Simulation summary

C30H24N4 (P-1, No. 2) by r2SCAN+rVV10 -> mean Bader charge on carbon atoms 0.10 e, mean Bader charge on hydrogen atoms 0.09 e, mean Bader charge on nitrogen atoms -1.31 e
Ti2O3 (Cc, No. 9) by r2SCAN+U -> mean Bader charge on titanium atoms 2.03 e, mean Bader charge on oxygen atoms -1.35 e
Al2AuMo (P4/mmm, No. 123) by DFT (r2SCAN) -> mean Bader charge on molybdenum atoms -1.02 e, mean Bader charge on gold atoms -2.05 e, mean Bader charge on aluminum atoms 1.54 e
La4CoNi2 (C2/m) by DFT (r2SCAN) -> mean Bader charge on lanthanum atoms 0.92 e, mean Bader charge on cobalt atoms -1.11 e, mean Bader charge on nickel atoms -1.28 e
C16H36I8N4O4Pb3 (P-1, No. 2) by r2SCAN+rVV10 -> mean Bader charge on nitrogen atoms -1.21 e, mean Bader charge on hydrogen atoms 0.09 e, mean Bader charge on lead atoms 1.04 e, mean Bader charge on carbon atoms 0.48 e, mean Bader charge on oxygen atoms -1.20 e, mean Bader charge on iodine atoms -0.57 e
WPaK2O6 (Fm-3m, No. 225) by DFT (r2SCAN) -> mean Bader charge on potassium atoms 0.84 e, mean Bader charge on protactinium atoms 2.89 e, mean Bader charge on tungsten atoms 2.91 e, mean Bader charge on oxygen atoms -1.25 e
BiCa3P (P4/mbm, No. 127) by r2SCAN+rVV10 -> mean Bader charge on calcium atoms 1.40 e, mean Bader charge on bismuth atoms -2.04 e, mean Bader charge on phosphorus atoms -2.17 e
Ga2ZnRh4Co (P4/mmm, No. 123) by DFT (r2SCAN) -> mean Bader charge on cobalt atoms 0.52 e, mean Bader charge on rhodium atoms -0.57 e, mean Bader charge on zinc atoms 0.51 e, mean Bader charge on gallium atoms 0.62 e
PtNi4Y2Ge3 (P-4m2, No. 115) by DFT (r2SCAN) -> mean Bader charge on yttrium atoms 1.79 e, mean Bader charge on nickel atoms -0.39 e, mean Bader charge on platinum atoms -1.01 e, mean Bader charge on germanium atoms -0.33 e
SrCa2Cu2Si2 (R-3m) by DFT (r2SCAN) -> mean Bader charge on strontium atoms 1.40 e, mean Bader charge on calcium atoms 1.27 e, mean Bader charge on copper atoms -0.61 e, mean Bader charge on silicon atoms -1.36 e
AgScW2O8 (P1) by DFT (r2SCAN) -> mean Bader charge on silver atoms 0.78 e, mean Bader charge on scandium atoms 2.18 e, mean Bader charge on tungsten atoms 3.06 e, mean Bader charge on oxygen atoms -1.13 e
Fe3Pt7 (C2/m) by DFT (r2SCAN) -> mean Bader charge on iron atoms 0.94 e, mean Bader charge on platinum atoms -0.40 e